{"compound": "reactant-side complex in the gas-phase protolytic ligand exchange AlF3 + (CH3)3CNH2 → Al((CH3)3CNH)F2 + HF", "system": "S = 0", "method": "ωB97X-D3(BJ)", "entropy relative to the separated reactants at 298 K and 1 bar [J/(mol K)]": -159.8, "total Hirshfeld charge of the reactant 1 fragment [e]": -0.39}
{"compound": "complex of Zn(CH2)(CH3) with NH3 produced in the gas-phase abstraction reaction between Zn(CH3)2 and NH2", "system": "multiplicity: doublet", "method": "ωB97X-D3(BJ)", "entropy relative to the separated reactants at 298 K and 1 bar [J/(mol K)]": -98.6, "Zn–N bond length (additional bond between the reactants) [Å]": 2.31, "Mayer bond order of the additional Zn–N bond between the two reactants": 0.22, "total Hirshfeld charge of the reactant 1 fragment [e]": -0.05, "integrated spin density on the atoms of reactant 1": 1.00}